formula & space group & method & result \\
\hline
WRu$_3$ & Pmmn, no. 59 & r2SCAN meta-GGA & mean Bader charge (W) 0.86 e; mean Bader charge (Ru) -0.29 e \\
Zr$_2$FePt$_9$ & P4/mmm, no. 123 & r2SCAN meta-GGA & mean Bader charge (Zr) 1.96 e; mean Bader charge (Fe) 1.05 e; mean Bader charge (Pt) -0.55 e \\
NbPd2Cu & I4/mmm & r2SCAN meta-GGA & mean Bader charge (Nb) 1.39 e; mean Bader charge (Pd) -0.62 e; mean Bader charge (Cu) -0.14 e \\
NiAlON & P4/nmm, no. 129 & r2SCAN meta-GGA & mean Bader charge (Ni) 0.82 e; mean Bader charge (Al) 2.54 e; mean Bader charge (O) -1.76 e; mean Bader charge (N) -1.61 e \\